Calculated properties

When an O atom (bonded to 3 Hf at 2.04 to 2.16 Å; 3.1 Å from the defect's centre; 6.1 Å into the amorphous HfO2 from the other interface) at an O vacancy (charge 0; 6.4 Å into the amorphous HfO2 from the interface) in a stack of amorphous HfO2 film on a monolayer of WSe2 is calculated with r2SCAN ΔSCF on HSE06+D3(BJ) geometries (remark: atoms' shifts narrowly missed their lab check; one small model of the interface), the ΔEB(O 1s) referenced to the average line position inside the a-HfO2 layer without the defect is -0.06 eV.

We ran PBE0-D3(BJ) on r2SCAN+rVV10 geometries on the reaction Ti-O + HCl → Ti-Cl + H-O of one molecule with one Ti-O bond in a-SrTiO3 (single representative site, bond length 1.83 Å, nearest neighbors 5 O for the attacked Ti and 2 Ti and 2 Sr for the leaving O, whose other bonds lie at 90°, 94° and 129° to the breaking bond) (remark: a learned potential made the glass; the molecule falls apart with no barrier; the attacked bond doesn't fully break) and found that its calculated HOMO–LUMO gap of the product cell at Γ is 5.50 eV.

When the reaction Hacac* → acac* + H* on Al-terminated Ni2Al3(10-11) (Hacac: acetylacetone (enol), acac: acetylacetonate) is calculated with harmonic transition-state theory on rev-vdW-DF2 (remark: this method missed its lab check on barriers), the base-10 logarithm of the forward reaction rate constant in s⁻¹ at 200 °C is 3.1, the base-10 logarithm of the forward reaction rate constant in s⁻¹ at 300 °C is 4.9, the base-10 logarithm of the forward reaction rate constant in s⁻¹ at 400 °C is 6.2, the log10 of the reverse rate constant in s⁻¹ at 300 °C, per site at unit coverages is -3.5 and the log10 of the probability of reaction per surface impingement from the gas at 300 °C is 0.0.

When an O atom (neighbours Ga at 1.82 Å (which has 4 O), Ga at 1.89 Å (5 O), Zn at 1.97 Å (5 O)) in amorphous mixed oxide of indium, gallium and zinc in the atomic proportions 1:3:2 (quenched structure 6, no defects, broadening of 1 eV, energy axis shifted so the ZnO peak matches experiment) is calculated with LAK with a full core hole on r2SCAN geometries (remark: such values missed their lab check; a learned potential made the glass), the O K-edge onset energy (σ = 0.25 Mb) is 532.29 eV, the center of gravity of the O K-edge absorption from 528 to 548 eV is 539.15 eV, the energy position of peak 1 of 3 in the O K-edge X-ray absorption near-edge structure is 534.6 eV, the energy position of oxygen K-edge XANES peak 2 of 3 is 539.4 eV and the energy position of peak 3 of 3 in the O K-edge absorption spectrum is 542.9 eV.

We ran HSE06 on a vacancy of Si in HfSiO4 (I41/amd) (charge +2, spin 2, about Cs symmetry, nucleus: O with 1 O at 1.32 Å and 1 Hf at 2.27 Å, 6.44 Å from the atom with the most spin) (remark: a lower, rearranged state exists; the state is in doubt) and found that its isotropic ¹⁷O HFCC is -12.9 MHz, its uniaxial hyperfine constant b of the oxygen-17 nucleus (A∥ = a + 2b) is -23.8 MHz, its local spin population from Voronoi analysis is 0.552 electrons, its l = 0 projected spin population in the atom's PAW sphere is 0.010 electrons and its l = 1 component of the spin population in the atom's PAW sphere is 0.454 electrons.

We ran LAK on r2SCAN geometries on an O atom (bonded to 3 In; 2.42 Å from the defect) at an O vacancy (charge 0; the missing O was bonded to 4 In; nearest metals In at 1.8 Å, In at 2.0 Å, In at 2.4 Å, In at 2.7 Å and In at 3.6 Å) in amorphous mixed oxide of indium, gallium and zinc in the atomic proportions 4:1:1 (remark: such values missed their lab check; a learned potential made the glass; it may ionize in a larger cell) and found that its ¹⁷O quadrupolar coupling constant C_Q is 5.10 MHz.

When an In atom (bonded to 5 O; 3.83 Å from the defect) at an O vacancy holding one H (charge -1; as H on metal; the missing O was bonded to 3 In and 1 Zn; nearest metals In at 1.6 Å, In at 2.0 Å, Zn at 2.1 Å, In at 2.7 Å and In at 3.4 Å) in amorphous In-Ga-Zn oxide (In:Ga:Zn = 5:1:3) is calculated with r²SCAN (remark: not checked against measurements; a learned potential made the glass; it may ionize in a larger cell; metals trap two of the electrons, and in HSE06 such forms are almost never as stable as charge +1; without the cell's charged background, about 0.2 eV higher per unit of positive charge; with the core hole its sign may differ), the initial-state ΔBE(In 1s) vs. the In mean in the defect-free film is 0.00 eV and the change in the atom's initial-state In 1s binding energy on introducing the defect is -0.09 eV.

When Hf(CH3NCH2)(N(CH3)2)3 adsorbed on Si-terminated HfSi(210) (axes b < c < a) is calculated with rev-vdW-DF2 (remark: this method missed its lab check), the formation energy relative to Hf(s), CH4(g), NH3(g) and H2(g) is 2.97 eV.

When an O atom (bonded to 3 In and 1 Ga; to 2 In and 1 Ga without the defect; 3.12 Å from the defect) at an O vacancy with one H 2.9 Å away (charge -1; as H on metal; the missing O was bonded to 2 In, 1 Ga and 1 Zn; the metals nearest to the vacant site are Ga at 1.4 Å, In at 2.0 Å, In at 2.2 Å, Zn at 2.4 Å and Ga at 3.2 Å) in amorphous mixed oxide of indium, gallium and zinc in the atomic proportions 3:1:1 is calculated with HSE06 on r2SCAN geometries (remark: such values missed their lab check; a learned potential made the glass; the structure isn't a minimum in HSE06; it may ionize in a larger cell; metals trap two of the electrons, and in HSE06 such forms are almost never as stable as charge +1), the ¹⁷O quadrupolar coupling constant C_Q is 3.30 MHz.

We ran ωB97M-V//ωB97X-D3(BJ) on the gas-phase ion-pair formation e⁻ + NbCl5(py) → NbCl5⁻ + pyridine⁺ + e⁻ (py: pyridine) (remark: not checked against measurements) and found that its thermodynamic threshold energy at 0 K is 6.85 eV.

When a free-standing 0.81 nm diameter [100] nanowire of cubic osmium monosilicide (OsSi) (Pm-3m) (12 atoms/cell, cell formula Os6Si6, 300 K, I ∥ wire axis) is calculated with PBEsol + non-self-consistent spin-orbit coupling on rescaled r2SCAN geometries (remark: not checked against measurements; functionals differ widely on its moments; its moments gain little, and may vanish with more k-points), the ballistic conductance G with a rigid -0.2 eV shift of the Fermi level is 6.31 G₀, the ballistic conductance G with a rigid -0.1 eV shift of the Fermi level is 5.84 G₀, the ballistic conductance G with a rigid +0.1 eV shift of the Fermi level is 5.14 G₀ and the ballistic conductance G with a rigid +0.2 eV shift of the Fermi level is 5.15 G₀.

When the Re_Mo+O_Te complex, two substituents on neighbouring sites, in isolated free-standing monolayer 2H-MoTe2 is calculated with r2SCAN+rVV10 (remark: not checked against measurements), the binding energy (neutral defects, positive means attraction) is -0.06 eV.

We ran PBEsol ΔSCF on HSE06 geometries on an O atom (bonded to 1 H at 0.97 Å, 1 Ga at 1.86 Å and 1 In at 2.35 Å; bonded to the added H; 6.3 Å into the amorphous InGaZnO4 from the interface) at C on O's site with added H (charge +5; 5.2 Å into the amorphous InGaZnO4 from the interface) in a stack of a-SiO2/a-InGaZnO4 stack (remark: atoms' shifts narrowly missed their lab check; one small model of the interface; includes a wider rearrangement of the stack; an unsure alignment; atoms move off their sites) and found that its O 1s core-level shift relative to the same atom in the defect-free structure is 1.27 eV, its contribution of initial-state effects to the oxygen 1s XPS shift compared with the same atom without the defect is 0.76 eV and its final-state (screening) contribution to the O 1s binding energy shift relative to the same atom in the defect-free structure is 0.51 eV.

When sulfur substituting for oxygen adjacent to strontium substituting for hafnium (SO–SrHf) in m-hafnium oxide (defect charge -1, S = 1/2, O position (3 × Hf, d_avg = 2.08 Å), ~C1 point symmetry) is calculated with HSE06 (remark: this charge is never the stable one), the integrated spin density summed over all Hf sites is 0.00 electrons, the integrated spin density summed over all O sites is 0.41 electrons, the integrated spin density summed over all S sites is 0.58 electrons and the integrated spin density summed over all Sr sites is 0.02 electrons.

We ran harmonic transition-state theory on optB88-vdW//rev-vdW-DF2 on the dissociation of adsorbed CH3CH(CH3)OH into adsorbed CH3C(CH3)OH and H on F-precovered Rh(111) (9.9 F atoms per nm²) (slab area 1.01 × 10⁻¹⁴ cm² per cell) (remark: the same calculation in rev-vdW-DF2 missed its lab check on clean surfaces' barriers; the barrier may be too high, as the path starts above the reactants' lowest state; only an estimate, as no saddle converged; may be too fast, as any rise to the separated fragments isn't counted) and found that its base-10 logarithm of the forward reaction rate constant in s⁻¹ at 200 °C is 1.0, its base-10 logarithm of the forward reaction rate constant in s⁻¹ at 300 °C is 3.1 and its base-10 logarithm of the forward reaction rate constant in s⁻¹ at 400 °C is 4.6.

We ran HSE06 on fluorine substituting for oxygen adjacent to strontium substituting for lanthanum (FO–SrLa) in A-lanthanum oxide (charge +1, spin 1/2, on the O site with 6 La at a mean 2.73 Å, about C1 symmetry, nucleus: O with 3 La at 2.34 to 2.49 Å and 1 Sr at 2.43 Å, 3.06 Å from the atom with the most spin) (remark: a lower, rearranged state exists) and found that its isotropic ¹⁷O HFCC is -5.86 MHz, its uniaxial hyperfine constant b of the oxygen-17 nucleus (A∥ = a + 2b) is -8.28 MHz, its ¹⁷O nuclear quadrupole coupling e²Qq/h is -1.55 MHz, its quadrupole asymmetry parameter is 0.29, its local spin population from Voronoi analysis is 0.047 electrons and its l = 0 projected spin population in the atom's PAW sphere is 0.001 electrons.

We ran r²SCAN on the 12 O atoms (those within 4 Å of the defect) at an O vacancy (charge +2; the missing O was bonded to 2 Ga and 1 Zn; nearest metals Ga at 3.0 Å, Zn at 3.0 Å, Ga at 3.0 Å, Ga at 3.0 Å and Ga at 3.7 Å) in amorphous GaZnO_x (Ga/Zn = 1/1) (remark: not checked against measurements; a learned potential made the glass; includes a lasting rearrangement of the glass; without the cell's charged background, about 0.2 eV higher per unit of positive charge) and found that its initial-state contribution to the mean oxygen 1s binding-energy shift from the same atoms in the absence of the defect is 0.24 eV.

We ran transition-state theory on PBEsol on an individual Ti adatom at the Pd(111) B-step with triangular microfacets (remark: the same calculation in r2SCAN+rVV10 missed its lab check on barriers; the adatom is metastable, as it's lower once it enters or rearranges the surface; the program warned about an electronic state) and found that its Γ_hop per path for step descent at 25 °C is 8.6e-08 s⁻¹, its Γ_hop per path for step descent at 100 °C is 0.00075 s⁻¹, its Γ_hop per path for step descent at 250 °C is 23 s⁻¹ and its Γ_hop per path for step descent at 400 °C is 7100 s⁻¹.

When a shorted capacitor of tetragonal (P4mm) BaTiO3 (001) between Ru(0001) electrodes (11 cation planes thick, ending in TiO2, hcp Ru strained to fit the film, abrupt single-domain model) is calculated with r2SCAN+rVV10 (remark: not checked against measurements; carriers spilled into the film in r2SCAN+rVV10, so barriers and fields reflect a pinned band edge, not the interface), the ratio of the out-of-plane polarization in the middle of the film to that of the bulk is 49 %.

When H3PO4-induced splitting of Si(OH)3-OSiH3 (SiO2 model cluster) at its Si–O bond under aqueous conditions (associative pathway, 4 additional explicit waters, etchant concentration 1 mol/L) is calculated with r2SCAN-D4/SMD//B3LYP-D4 (remark: this method missed its lab check), the ΔG of the reactant complex vs. separated reactants (25 °C) is 11.7 kJ/mol, the Gibbs free energy of the intermediate (adduct) relative to the separated reactants at 25 °C is 42.8 kJ/mol, the Gibbs free energy of TS2 (Si–O bond cleavage with H transfer) relative to the separated reactants at 25 °C is 56.9 kJ/mol and the ΔG of the product complex vs. separated reactants (25 °C) is 19.7 kJ/mol.

We ran r2SCAN on HSE06 geometries on Si on Zr's site next to a vacancy of O in monoclinic ZrO2 (P21/c) (charge +1, spin 1/2, on the O site with 3 Zr at a mean 2.09 Å, about C1 symmetry, nucleus: O with 1 Si at 1.70 Å and 3 Zr at 2.22 to 2.64 Å, 3.85 Å from the atom with the most spin) (remark: this charge is never the stable one; in a test radical the isotropic part was over 25% off the all-electron value) and found that its isotropic ¹⁷O HFCC is -12.4 MHz and its uniaxial hyperfine constant b of the oxygen-17 nucleus (A∥ = a + 2b) is -3.73 MHz.

We ran DD-RSH-CAM on I on Se's site in monoclinic As2Se3 (P21/c) (on the 4e site with 2 As neighbours at a mean 2.43 Å) (remark: a charge may not be stable; this method missed its lab check on levels) and found that its zero-phonon line for hole capture in charge state 0 is 1.23 eV, its relaxation energy E_rel (hole capture, initial charge 0) is 0.44 eV, its mean phonon energy ħω for hole capture at q = 0 is 11 meV, its lower bound on the HR factor for hole capture at charge 0 is 39.8, its classical barrier for nonradiative hole capture in charge state 0 is 0.35 eV and its vertical emission energy for radiative hole capture by the 0 state is 0.79 eV.

We ran RPBE on r2SCAN geometries on Sc on Ti's site in TiSi2 (Cmcm) (remark: not checked against measurements) and found that its solution energy of Sc relative to bulk Sc and bulk Ti is 0.19 eV.

We ran r²SCAN on C diffusion along the coincidence interface of Cu(111) with Mo(110) (10:8 interface supercell, azimuthal rotation 5.3°, misfit strain of 0.3% and -1.7% taken up by Mo) (remark: this method missed its lab check; an idealized interface) and found that its sum of migration energy along [-101] and any defect formation energy is 1.13 eV, its sum of migration energy along [1-21] and any defect formation energy is 1.44 eV, its minimum activation energy over directions, referenced to bulk diffusion is -0.03 eV and its activation energy of the triple product sδD_gb minus that of bulk diffusion (easiest direction) is -2.03 eV.

When W(CH3)4(NH2)2 + NH3 → W(CH3)3(NH2)3 + CH4 (gas-phase protonolysis) is calculated with ωB97M-V//ωB97X-D3(BJ), the Eckart κ(T) for the highest transition state at T = 100 °C is 5.1, the Eckart κ(T) for the highest transition state at T = 200 °C is 2.5, the Eckart κ(T) for the highest transition state at T = 300 °C is 1.8 and the Eckart κ(T) for the highest transition state at T = 400 °C is 1.5.

We ran dielectric-dependent range-separated hybrid r2SCAN on free-standing 2H-MoS2 ML with Sn at one Mo site and an H atom adsorbed beside it (remark: such values missed their lab check) and found that its E(1+/0) - E_VBM is 0.71 eV, its E_CBM - E(1+/0) is 2.05 eV, its defect level ε(+1/0) with respect to the vacuum level is -5.95 eV, its E(0/1-) - E_VBM is 1.50 eV, its E_CBM - E(0/1-) is 1.25 eV and its defect level ε(0/-1) with respect to the vacuum level is -5.16 eV.

We ran HSE06 on r2SCAN geometries on a metal with a share of the trapped electrons at interstitial H (charge -1; with two electrons trapped on metals) in amorphous mixed oxide of indium, gallium and zinc in the atomic proportions 5:1:6 (remark: such values missed their lab check, which had only other elements; a learned potential made the glass; most sites may ionize in a larger cell; some sites aren't minima in HSE06; most sites include a lasting rearrangement of the glass; most sites are probably less stable than at charge +1) and found that its absolute value of C_Q(¹¹⁵In), averaged over the 6 sites with 5-fold oxygen coordination is 294 MHz.

We ran G0W0@ωB97X-D3(BJ)//ωB97X-D3(BJ) on gaseous SiH(NsBu2) (name: (di-sec-butylamido)hydridosilicon) and found that its negative of the energy of occupied level 13 relative to vacuum, counted from the highest, degenerate levels grouped is 17.0 eV, its negative of the energy of occupied level 14 relative to vacuum, counted from the highest, degenerate levels grouped is 18.7 eV and its negative of the energy of occupied level 15 relative to vacuum, counted from the highest, degenerate levels grouped is 19.5 eV.

When a Zn atom (bonded to 4 O at 1.90 to 2.03 Å) (the lower in coupling of 2 such) in amorphous Ga-Zn oxide (Ga:Zn = 1:5) (defect-free, quenched sample 4) is calculated with HSE06 on r2SCAN geometries (remark: such values missed their lab check; a learned potential made the glass; the sign means little, as η is near 1), the C_Q(⁶⁷Zn) is -22.9 MHz.

When SiI(OCH3)3 + HI → SiI2(OCH3)2 + CH3OH (gas-phase protonolysis) is calculated with ωB97M-V//ωB97X-D3(BJ), the ΔH of reaction at 298 K is 45.0 kJ/mol, the Gibbs free energy of reaction at 100 °C and 1 bar is 39.1 kJ/mol, the Gibbs free energy of reaction at 200 °C and 1 bar is 37.3 kJ/mol, the Gibbs free energy of reaction at 300 °C and 1 bar is 35.5 kJ/mol and the Gibbs free energy of reaction at 400 °C and 1 bar is 33.7 kJ/mol.

We ran r2SCAN+rVV10 on the reaction N-H* + GaMe3 → N-GaMe2* + CH4 (first ligand exchange) on α-cristobalite SiO2(101) with 4.9 NH2 per nm² (1.63 nm² cell) (remark: the surface is metastable, as it has a lower form) and found that its TS bond length of the new H-C bond is 1.44 angstrom, its TS bond length of the new Ga-N bond is 2.03 angstrom, its TS bond length of the scissile N-H bond is 1.33 angstrom, its TS bond length of the scissile Ga-C bond is 2.25 angstrom and its lower bound on the imaginary frequency of the transition state is 1377 1/cm.

When the gas-phase reaction Ni(OAc)2 → Ni(OAc) + OAc is calculated with a collision-limit estimate on PBE0-D3(BJ) (remark: not checked against measurements; a ground state's spin is unsure), the upper-limit estimate of log10(k∞ / s⁻¹) at T = 200 °C is -25.1, the upper-limit estimate of log10(k∞ / s⁻¹) at T = 300 °C is -17.4 and the upper-limit estimate of log10(k∞ / s⁻¹) at T = 400 °C is -12.0.